Simulation summary

Within r2SCAN meta-GGA, Cu3Au8Al2 (Cmmm) is found to have a mean interband ε2 from 800 to 2500 nm of 35.
Within r2SCAN meta-GGA, tetragonal ordered Rb0.8K0.2F (No. 87) is found to have a mean Bader charge (Rb) of 0.88 e, a mean Bader charge (K) of 0.88 e and a mean Bader charge (F) of -0.88 e.
monoclinic Au2CuAl (No. 8) was studied in r2SCAN meta-GGA, where its interband ε2 (0.5 eV) equals 31, its interband ε2 (0.75 eV) equals 27, its interband ε2 (1 eV) equals 25, its interband ε2 (1.25 eV) equals 24, its interband ε2 (1.5 eV) equals 24 and its interband ε2 (2 eV) equals 13.
Within r2SCAN meta-GGA, tetragonal Y5Sc4Ir4 (No. 87) is found to have a field gradient Vzz (Sc) of 3.78 ×10²¹ V/m², a field gradient's asymmetry (Sc) of 0.43, a quadrupole coupling size (Sc) of 20.1 MHz and a highest NQR line (Sc) of 4.23 MHz.
Within r²SCAN+U, triclinic NiAsO2 (No. 1) is found to have a net magnetic moment of 0.0 μB/atom.
tetragonal KClF4 (No. 140) was studied in r2SCAN meta-GGA, where its electron density of states mass equals 1.8 m_e, its effective density of conduction states at 300 K equals 5.9e+19 per cm³, its distance to the next conduction band equals 0.24 eV, its hole density of states mass equals 39 m_e, its effective density of valence states at 300 K equals 6.1e+21 per cm³ and its distance to the next valence band equals 0.00 eV.
tetragonal Sc4Co5Al (No. 123) was studied in r2SCAN meta-GGA, where its states at the Fermi level per eV per atom of its element (Sc 3d) equals 0.22, its states at the Fermi level per eV per atom of its element (Co 3d) equals 0.19 and its states at the Fermi level per eV per atom of its element (Al 3p) equals 0.18.
Within r2SCAN meta-GGA, tetragonal Ba2PtAu3Sn4 (No. 115) is found to have an electrons per atom (filled shells, Ba 5p) of 6.0, a band centre from the Fermi level (filled shells, Ba 5p) of -13.70 eV, an electrons per atom (filled shells, Pt 5d) of 9.2, a band centre from the Fermi level (filled shells, Pt 5d) of -2.99 eV, an electrons per atom (filled shells, Au 5d) of 9.7 and a band centre from the Fermi level (filled shells, Au 5d) of -4.96 eV.
Within r²SCAN+U+rVV10 shifted to the HSE06 gap, monoclinic MnCl3 (No. 15) is found to have a refractive index at 589 nm (at 37° from a) of 1.89, a refractive index at 589 nm (at 41° from c) of 2.47 and a refractive index at 589 nm (along b) of 2.65.
Within r2SCAN meta-GGA, monoclinic SnP2O6 (No. 9) is found to have a hole mass (along b) of 1.7 m_e, a hole mass (at 3° from c) of 2.2 m_e and a hole mass (at 3° from the normal to the bc plane) of 23 m_e.
tetragonal Y2Nb2Ge2C (No. 139) was studied in r2SCAN meta-GGA, where its reflectance (450 nm) equals 42 %, its reflectance (550 nm) equals 46 %, its reflectance (633 nm) equals 49 % and its reflectance (650 nm) equals 50 %.
Within r2SCAN meta-GGA, Ba2MgAu4Al3 (P-4m2) is found to have a colour CIELAB (L*) of 84, a colour CIELAB (a*) of -2, a colour CIELAB (b*) of 2 and a colour CIELAB (C*) of 3.
cubic LaUBe26 (No. 209) was studied in r2SCAN meta-GGA, where its electrons per atom (filled shells, La 5d) equals 2.2, its band centre from the Fermi level (filled shells, La 5d) equals -2.55 eV, its electrons per atom (filled shells, La 4f) equals 0.1, its band centre from the Fermi level (filled shells, La 4f) equals -2.08 eV, its electrons per atom (filled shells, U 6d) equals 2.7 and its band centre from the Fermi level (filled shells, U 6d) equals -2.77 eV.
Within r²SCAN shifted to the HSE06 gap, triclinic Y8Cu7MgO20 (No. 1) is found to have a refractive index at 589 nm (at 7° from a) of 1.93, a refractive index at 589 nm (along c) of 2.01 and a refractive index at 589 nm (nearly perpendicular to the ac plane) of 2.03.
tetragonal CaAg2TiS4 (No. 121) was studied in r2SCAN meta-GGA, where its field gradient Vzz (Ag) equals 0.97 ×10²¹ V/m², its field gradient's asymmetry (Ag) equals 0.00, its field gradient Vzz (Ca) equals 3.05 ×10²¹ V/m², its field gradient's asymmetry (Ca) equals 0.00, its quadrupole coupling size (Ca) equals 3.01 MHz and its highest NQR line (Ca) equals 0.645 MHz.
rhombohedral KSb(PO4)2 (No. 148) was studied in r2SCAN meta-GGA, where its field gradient Vzz (K) equals 2.68 ×10²¹ V/m², its field gradient's asymmetry (K) equals 0.00, its quadrupole coupling size (K) equals 3.91 MHz, its highest NQR line (K) equals 1.95 MHz, its field gradient Vzz (Sb) equals -1.02 ×10²¹ V/m² and its field gradient's asymmetry (Sb) equals 0.00.